DFT results

With optB88-vdW, we obtain for the neutral Ge vacancy in MoGeSi (space group I4mm) (27-atom supercell, elemental reference states) (remark: doubtful: it includes the strain energy of another functional's geometry) a ΔEf of 1.85 eV. With PBE, we obtain for the neutral O vacancy (next to 2 Pt and 1 Rh) in PtRhO4 (space group Cmmm) (24-atom supercell, elemental reference states) (remark: doubtful: it includes the strain energy of another functional's geometry) a ΔEf of 2.23 eV. With PET-OMat-S (machine-learned potential), we obtain for a neutral monovacancy in trigonal elemental selenium (27-atom supercell, elemental reference states) (remark: doubtful: it includes the strain energy of another functional's geometry) a ΔEf of 0.86 eV. Calculations on a neutral O interstitial in cubic perovskite CsCaF3 (space group Pm-3m) (35-atom cell, from the pure elements) with MACE-MPA-0 (machine-learned potential) yield a ΔEf of 2.70 eV. With PBE, we obtain for the neutral Al vacancy (site 1 of 2) in ordered In0.5Al0.5As (space group R3m) (32-atom supercell, elemental reference states) (remark: doubtful: it includes the strain energy of another functional's geometry) a ΔEf of 3.22 eV. With PBE, we obtain for neutral H at an interstitial site in quartz-type germanium(IV) oxide (germanium-rich, 27 atoms/cell) (remark: doubtful: it includes the strain energy of another functional's geometry) a ΔEf of 1.37 eV. Calculations on the neutral Sr vacancy in Al4Sr (space group I4/mmm) (aluminum-rich, 45 atoms/cell) with r²SCAN (remark: doubtful) yield a ΔEf of 1.58 eV. With r²SCAN, we obtain for a neutral Se self-interstitial in ordered SnSe0.5Te0.5 (space group R-3m) (28-atom supercell, elemental reference states) (remark: doubtful: it includes the strain energy of another functional's geometry) a ΔEf of 1.96 eV. With rev-vdW-DF2, we obtain for a neutral Mo interstitial in MoSeTe (space group P63mc) (24-atom cell, from the pure elements) a ΔEf of 3.01 eV. With PBE, we obtain for a neutral Al antisite on the Sc site in AlSc2N3 (space group Immm) (30-atom supercell, elemental reference states) a ΔEf of 1.63 eV. Calculations on the neutral N vacancy (site 1 of 4) in AlB3N4 (space group Pm) (32-atom supercell, elemental reference states) with LDA (remark: doubtful: it includes the strain energy of another functional's geometry) yield a ΔEf of 7.07 eV. Calculations on neutral N at an interstitial site in SnIr3O8 (space group P2/m) (24-atom supercell, elemental reference states) with PBEsol yield a ΔEf of 3.84 eV. Calculations on the neutral In vacancy (site 1 of 4) in ordered InAl0.75Ga0.25Se3 (space group R3) (40-atom supercell, elemental reference states) with PET-OMat-S (machine-learned potential) yield a ΔEf of 3.24 eV. Calculations on a neutral Se vacancy in a sheet of NbSe2 (36-atom cell, Nb-rich) with PBE (remark: doubtful: it includes the strain energy of another functional's geometry) yield a ΔEf of 0.56 eV. With BLYP, we obtain for the neutral P vacancy in SnSrP (space group P4/nmm) (24-atom supercell, elemental reference states) (remark: doubtful: it includes the strain energy of another functional's geometry) a ΔEf of 1.11 eV. Calculations on a neutral Pt self-interstitial in PtTaSe4 (space group P-3m1) (24-atom supercell, elemental reference states) with LDA (remark: doubtful: it includes the strain energy of another functional's geometry) yield a ΔEf of 0.52 eV. With PBEsol+D3, we obtain for the neutral Ga vacancy in digallium pentatelluride (Ga2Te5) (space group I4/m) (tellurium-rich, 28 atoms/cell) (remark: doubtful: it includes the strain energy of another functional's geometry) a ΔEf of 2.44 eV. Calculations on the neutral Te vacancy (next to 6 Ge) in ScGe2SbTe5 (space group P3m1) (36-atom supercell, elemental reference states) with r²SCAN (remark: doubtful: it includes the strain energy of another functional's geometry) yield a ΔEf of 2.61 eV. With LDA, we obtain for neutral H at an interstitial site in Al4CuRu (space group I422) (24-atom supercell, elemental reference states) (remark: doubtful: it includes the strain energy of another functional's geometry) a ΔEf of 0.00 eV. With rSCAN, we obtain for a neutral Mo-on-Zr antisite in C15 ZrMo2 (space group Fd-3m) (24-atom cell, Zr-rich) (remark: doubtful: it includes the strain energy of another functional's geometry) a ΔEf of 1.97 eV. Calculations on a neutral Al vacancy (next to 8 Al, 3 Ti and 1 W) in TiWAl6 (space group C2/m) (24-atom cell, from the pure elements) with PBE yield a ΔEf of 2.08 eV. With PET-OMat-S (machine-learned potential), we obtain for a neutral Ga-on-Al antisite in Ga2AlAs3 (space group Imm2) (30-atom cell, from the pure elements) a ΔEf of 0.29 eV. With PET-OMat-S (machine-learned potential), we obtain for the neutral Ta vacancy in TiTaCN (space group P4/mmm) (32-atom supercell, elemental reference states) a ΔEf of 2.35 eV. Calculations on a neutral Ga antisite on the Al site (site 1 of 2) in ordered Ga0.25Al0.75N (space group P-42m) (biaxially strained by -3% in the (001) plane, supercell of 32 atoms, pure-element chemical potentials) with SevenNet-l3i5 (machine-learned potential) yield a ΔEf of 1.92 eV.